Computed values

CaNiPdSi$_{2}$ (I$\bar{4}$m2) by r²SCAN → formation energy per atom -0.7 eV per atom
Cr5Rh6Si (Immm) by r²SCAN → formation energy per atom -0.3 eV per atom
Au$_{7}$Ba$_{2}$Mg$_{12}$ (P$\bar{6}$) by r²SCAN → formation energy per atom -0.6 eV per atom
MoNi$_{4}$Pt$_{5}$ (P4/mmm) by r²SCAN → formation energy per atom -0.2 eV per atom
C$_{11}$H$_{16}$NO$_{5}$P (P2$_{1}$) by r2SCAN+rVV10 → formation energy per atom -0.5 eV per atom
TiCuZn2 (P4/mmm) by r²SCAN → formation energy per atom -0.2 eV per atom
Br$_{6}$Eu$_{4}$O (P6$_{3}$mc) by r2SCAN+rVV10 → formation energy per atom -2.5 eV per atom
Cu$_{2}$Sc$_{2}$Sn (Cmmm) by r²SCAN → formation energy per atom -0.4 eV per atom